Computed values

Q: What does RPBE//r2SCAN+rVV10 give for the reaction OH(surface) + HBr(g) → Br(surface) + H2O(g) on hydroxylated rutile SnO2 (110) surface (4.7 terminal OH/nm², 4.7 bridging OH/nm²) after Br substitution of 0.8 OH/nm² (1.29 nm² cell) (remark: not checked against measurements; sensitive to the slab's thickness)?
A: The mean differential reaction energy over the range from zero to this coverage is -0.36 eV.

Task: estimate the rev-vdW-DF2//r2SCAN+rVV10 result for the reaction H(g) → H(surface) on H-adsorbed Au(100) (θ = 17.8 H/nm², initially adsorbate-free surface) (1.34 nm² cell) (remark: r2SCAN+rVV10 missed its lab check; a rebuilt layer, which a real surface needn't reach).
Answer: mean differential reaction energy over the range from zero to this coverage -2.19 eV

Task: estimate the r2SCAN+rVV10 result for the reaction Cl(g) → Cl(surface) on Si0.5Ge0.5(100) p(2×2) buckled-dimer surface with 8.2 Cl atoms nm⁻² adsorbed on the initially clean surface (1.23 nm² cell) (remark: this method missed its lab check on metals; a rebuilt layer, which a real surface needn't reach; one random arrangement of the alloy).
Answer: mean differential reaction energy over the range from zero to this coverage -3.64 eV

Task: estimate the r2SCAN+rVV10 result for the reaction HCl(g) → Cl(surface) + 1/2 H2(g) on initially bare ZrN(100), after adsorbing 1.2 Cl per nm² (0.84 nm² cell) (remark: not checked against measurements).
Answer: mean differential reaction energy over the range from zero to this coverage -2.58 eV